DFT results

TaNb2CN2 (Imm2) / PBE (remark: without LO-TO splitting) / highest Γ-point phonon frequency 717 cm⁻¹
Hf2ZrS6 (C2/m) / PET-OMAD-S+D3(BJ) (machine-learned potential) (remark: without LO-TO splitting) / highest Γ-point phonon frequency 336 cm⁻¹
SrCu2N2 (P2/m) / r²SCAN (remark: without LO-TO splitting) / highest Γ-point phonon frequency 692 cm⁻¹
PdNiGeSi (P21/m) / SevenNet-0 (machine-learned potential) (remark: without LO-TO splitting) / highest Γ-point phonon frequency 321 cm⁻¹
CsFe2SiAs (I4mm) / MACE-MPA-0 (machine-learned potential) (remark: without LO-TO splitting) / highest Γ-point phonon frequency 333 cm⁻¹
Mg2NiZnSn2 (R3m) / PET-OMat-S (machine-learned potential) (remark: without LO-TO splitting) / highest Γ-point phonon frequency 241 cm⁻¹
FePtPd2Ni2 (C2) / EAM (force field) (remark: without LO-TO splitting) / highest Γ-point phonon frequency 262 cm⁻¹
NiClI (R3m) / PBE+D3(BJ) (remark: without LO-TO splitting) / highest Γ-point phonon frequency 223 cm⁻¹
NiAg2Cu3 (C2/m) / EAM (force field) (remark: without LO-TO splitting) / highest Γ-point phonon frequency 231 cm⁻¹
PbCdSeTe (R3m) / PET-OMat-S (machine-learned potential) (remark: without LO-TO splitting) / highest Γ-point phonon frequency 126 cm⁻¹
Th2SiGe (Pmc21) / PET-MAD-S 1.6 (machine-learned potential) (remark: without LO-TO splitting) / highest Γ-point phonon frequency 282 cm⁻¹
HfPtSSe3 (Pm) / MACE-MPA-0+D3(BJ) (machine-learned potential) (remark: without LO-TO splitting) / highest Γ-point phonon frequency 338 cm⁻¹
AuZnGa (P-62m) / PBEsol (remark: without LO-TO splitting) / highest Γ-point phonon frequency 195 cm⁻¹
Al2AsSb (R3m) / PET-OMAD-S (machine-learned potential) (remark: without LO-TO splitting) / highest Γ-point phonon frequency 350 cm⁻¹
ScAlSe3 (P3m1) / LDA (remark: without LO-TO splitting) / highest Γ-point phonon frequency 439 cm⁻¹
ScV2N2Br (P-6m2) / SevenNet-l3i5 (machine-learned potential) (remark: without LO-TO splitting) / highest Γ-point phonon frequency 439 cm⁻¹